DFT results

interstitial O at the Σ5 (310)[001] symmetric tilt grain boundary in fluorite CoSi2, GB solute coverage = 1.12 atoms nm⁻² / DFT (PBEsol) (remark: not checked against measurements; a lower structure may exist) / segregation energy from the same sort of site in bulk CoSi$_{2}$ (negative if bound) at the most stable site: -1.48 eV